First-principles data

According to r2SCAN, SrPtAs [P63/mmc] has a formation energy from the elements of -1.1 eV per atom.